First-principles data

r²SCAN+rVV10 run on triclinic C8H24F6N7NiP(010) surface in P-1, outermost layer 2 H, subsurface H and C3H finished: isotropic surface stress f (tensile positive) = 0.1 N/m